First-principles data

PBE+D3(BJ) run on Bi2TeSe in P3m1, #156, (0001) biaxial strain, ε = +1% finished: a = 4.367 angstrom, unit cell dimension c = 22.89 angstrom, volumetric mass density = 8.227 g/cc, average nearest-neighbour interatomic distance = 3.027 angstrom, minimum distance from Se to its nearest neighbors = 2.913 angstrom, distance from Se to its farthest first-shell neighbor = 3.126 angstrom
DFT-r2SCAN run on TiNbMo2 in Imm2, #44, ε_[100] = +1.6%, uniaxial finished: a = 3.239 angstrom, lattice constant b = 4.415 angstrom, unit cell dimension c = 9.185 angstrom, volumetric mass density = 8.411 g/cc, average nearest-neighbour interatomic distance = 2.715 angstrom, minimum distance from Ti to its nearest neighbors = 2.740 angstrom